Calculated properties

O-vacancy defect near the SiO2/Si(001) interface, structure 2, 1.4 Å into the Si from interface 1, total charge 0, reaction: Si-Si + H2S → Si-SH + H-Si by HSE06 (remark: one path at one site in one model; may include a change elsewhere in the stack; not checked against measurements) => energy barrier from the initial state to the transition state 1.19 eV, ETS − EFS 1.74 eV, EFS − EIS -0.55 eV
a Si dangling bond (backed by three Si) near the interface of HfSiO4 on Si(001), 0.6 Å into the Si from interface 1, the upper (001) face of Si against HfSiO4, total charge 0, reaction: Si-H + H2O → Si-OH + H2 by r²SCAN+rVV10 (remark: one path at one site in one model; not checked against measurements) => energy barrier from the initial state to the transition state 2.03 eV, ETS − EFS 1.39 eV, EFS − EIS 0.64 eV
near-interfacial oxygen vacancy in the HfO2/Si(001) system, 1.0 Å into the amorphous HfO2 from interface 2, the lower (001) face of Si against HfO2, total charge 0, reaction: the O vacancy + H2 → 2 H on its cations by r²SCAN+rVV10 (remark: one path at one site in one model; the H2 is bound to the site; may include a change elsewhere in the stack; not checked against measurements) => energy barrier from the initial state to the transition state 0.06 eV, ETS − EFS 1.41 eV, EFS − EIS -1.34 eV
a Si dangling bond (backed by three O) near the interface of SiO2 on Si0.75Ge0.25(001) strained to Si, 3.6 Å into the amorphous SiO2 from interface 2, total charge 0, reaction: Si-H + NH3 → Si-NH2 + H2 by RPBE (remark: one path at one site in one model; the reactants have a lower arrangement; not checked against measurements) => energy barrier from the initial state to the transition state 1.20 eV
Si₂Ge≡Si• centre near the interface of SiO2 on Si0.5Ge0.5(001) pseudomorphically strained to Si, 0.8 Å into the Si0.5Ge0.5 from interface 2, total charge 0, reaction: Si-H + H′2 → Si-H′ + HH′ by HSE06 (remark: one path at one site in one model; this method missed its lab check) => energy barrier from the initial state to the transition state 2.37 eV, ETS − EFS 2.01 eV, EFS − EIS 0.36 eV
Si-centred dangling bond with mixed Si₂Ge back-bonding in HfO2/SiO2/Si0.5Ge0.5(001) strained to Si, 0.5 Å into the Si0.5Ge0.5 from interface 1, the upper (001) face of Si0.5Ge0.5 against SiO2, total charge 0, reaction: Si-H → bare Si + H in a nearby bond by HSE06 (remark: one path at one site in one model; this method missed its lab check) => energy barrier from the initial state to the transition state 2.53 eV
O vacancy near the interface of orthorhombic Hf0.5Zr0.5O2(100) on amorphous Al2O3, 5.9 Å into the orthorhombic Hf0.5Zr0.5O2 from interface 1, total charge 0, reaction: among the atoms of the O vacancy + H2, a step that breaks Zr-H and Hf-H and forms Hf-H by HSE06 (remark: one path at one site in one model; a more direct path may be much lower; the start was held apart, and is no minimum; a doubtful saddle; no saddle lies above both ends; not checked against measurements) => energy barrier from the initial state to the transition state 0.00 eV
C3≡Si• dangling bond near the SiO2/4H-SiC(11-20) interface, 0.8 Å into the 4H-SiC from interface 1, total charge +1, reaction: Si-H + H in a bond of the channel → bare Si + H2 by HISS (remark: one path at one site in one model; the bonds that change differ from those named; the H2 is bound to the site; may include a change elsewhere in the stack; the same calculation in HSE06 missed its lab check) => energy barrier from the initial state to the transition state 1.27 eV, ETS − EFS 0.98 eV, EFS − EIS 0.28 eV
•Ge≡Ge3 defect near the GeO2/Ge(001) interface, 0.9 Å into the Ge from interface 1, total charge 0, reaction: Ge-H → bare Ge + H on a nearby anion by r²SCAN (remark: one path at one site in one model; not checked against measurements) => energy barrier from the initial state to the transition state 0.61 eV, ETS − EFS 0.18 eV, EFS − EIS 0.42 eV
Ga DB backed by three N atoms near the Al0.25Ga0.75N(0001)/Al2O3 interface, 0.9 Å into the Al0.25Ga0.75N from interface 1, the Ga face, (0001), of Al0.25Ga0.75N against Al2O3, total charge 0, reaction: among the atoms of Ga-F + H2O, a step that breaks Ga-F, O-Al, Al-F and O-H and forms O-H, Al-O and Al-F by r²SCAN (remark: one path at one site in one model; a more direct path may be much lower; the reactants have a lower arrangement; not checked against measurements) => energy barrier from the initial state to the transition state 0.86 eV
a Ge dangling bond (backed by two Ge and one O) near the interface of Al2O3 on Ge(001), 0.3 Å into the Ge from interface 2, the lower (001) face of Ge against Al2O3, total charge 0, reaction: Ge-H + H′2 → Ge-H′ + HH′ by RPBE (remark: one path at one site in one model; more than one step, with one saddle converged; not checked against measurements) => energy barrier from the initial state to the transition state 1.55 eV, ETS − EFS 1.55 eV
N dangling bond (backed by two Si) near the interface of Si4O5N2 on Si(001), 3.7 Å into the amorphous Si4O5N2 from interface 2, total charge +1, reaction: N-H → bare N + H on a nearby anion by r²SCAN (remark: one path at one site in one model; a carrier stays in the bands, so the reacting atoms have another charge; not checked against measurements) => energy barrier from the initial state to the transition state 2.96 eV
regular bond between Al and O near the interface of amorphous Al2O3 on (001) SnO, 0.4 Å into the amorphous Al2O3 from interface 1, total charge 0, reaction: Al-O + H2O → Al-OH + H-O by HSE06+D3(BJ) (remark: one path at one site in one model; may include a change elsewhere in the stack; not checked against measurements) => energy barrier from the initial state to the transition state 0.27 eV, ETS − EFS 1.44 eV, EFS − EIS -1.16 eV
germanium dangling bond with two Si back-bonds and one Ge back-bond near the SiO2/Si0.25Ge0.75(001) interface, Si0.25Ge0.75 relaxed, 0.9 Å into the Si0.25Ge0.75 from interface 1, total charge 0, reaction: Ge• + HF → Ge-F + H by LC-ωPBE (remark: one path at one site in one model; the released atom ends up bonded, not free; an end point may not be fully relaxed; not checked against measurements) => energy barrier from the initial state to the transition state 1.62 eV
regular aluminum–oxygen bond near the interface of Al2O3 on In-terminated InAs(001), 2.4 Å into the amorphous Al2O3 from interface 1, the upper cation-terminated (001) face of InAs against Al2O3, total charge 0, reaction: among the atoms of Al-O + H2, a step that breaks O-Al, O-Al, Al-O, Al-O, Al-O, Al-O and H-H and forms In-H, Al-O, Al-O, O-Al and O-H by HSE06 (remark: one path at one site in one model; a more direct path may be much lower; an end point may not be fully relaxed; HSE06 and r2SCAN have different tops; not checked against measurements) => energy barrier from the initial state to the transition state 0.44 eV, ETS − EFS 0.38 eV
a Ga dangling bond (backed by three N) near the interface of SiO2 on the polar faces of Al0.25Ga0.75N, 0.6 Å into the Al0.25Ga0.75N from interface 1, the metal face, (0001), of Al0.25Ga0.75N against SiO2, total charge 0, reaction: among the atoms of Ga-H + H2O, a step that breaks Ga-H, Ga-O and O-H and forms Al-O, Ga-O and H-H by r²SCAN (remark: one path at one site in one model; a more direct path may be much lower; may include a change elsewhere in the stack; not checked against measurements) => energy barrier from the initial state to the transition state 1.17 eV, ETS − EFS 0.24 eV